Computed values

formula; symmetry; theory; remark; energy of mixing from Ni2In3Bi and Ni2In3Sb in the Fmm2 structure [meV/atom]
Ni4In6BiSb; Amm2; HSE06; doubtful: it includes the strain energy of another functional's geometry; -2.446